Simulation summary

Sn₅CdS₆ (C2/m) was studied in r2SCAN, where its CBM effective mass equals 0.21 m_0. Within r2SCAN, Zn₃HgSe₄ (Cm) is found to have a CBM effective mass of 0.09 m_0. Pb₃Sn₃Se₂S₄ (P1) was studied in r2SCAN+rVV10 (remark: doubtful), where its CBM effective mass equals 0.25 m_0. KCuI₂ (I4̄2d) was studied in HSE12+SOC, where its CBM effective mass equals 0.28 m_0.